Compound & Symmetry & Method & Result \\
\hline
MnCr$_2$VTe$_6$ & R3 & r2SCAN+rVV10 & shortest V–Te bond length 2.70 Å; shortest Cr–Te bond length 2.72 Å; shortest Mn–Te bond length 2.73 Å \\
C$_{13}$H$_{14}$Cl$_2$SiZr & P-1 & r2SCAN+rVV10 & shortest C–H bond length 1.08 Å; shortest C–C distance 1.40 Å; shortest Si–C bond length 1.86 Å; shortest Zr–Cl bond length 2.44 Å \\
KCuZnS$_2$ & Cmme & r²SCAN & shortest Cu–S bond length 2.14 Å; shortest Zn–S bond length 2.38 Å; shortest K–S bond length 3.30 Å \\
CsBiZnTe3 & Cmcm & r2SCAN+rVV10 & shortest Zn–Te bond length 2.65 Å; shortest Bi–Te bond length 3.08 Å; shortest Cs–Te bond length 3.83 Å \\